Computed values

Crystal & Functional & Remark & E − E$_{bcc}$ [meV per atom] \\
\hline
hcp Ta & ADP (force field) & doubtful: it relaxed to a cell whose proportions differ from the given one's by over 8% & 148.9 \\